## In2La3Ba in Pmc2_1, substitutional Sn impurity at the In site (Sn_In) (10-fold site), on 1 of 8 sublattice sites
PET-OMat-S (machine-learned potential) results
substitution energy: -0.7 eV

## Al2ZnTi5 in C2/m, substitutional Sn impurity at the Al site (Sn_Al), on 1 of 8 sublattice sites
HSE06 results
substitution energy: 0.3 eV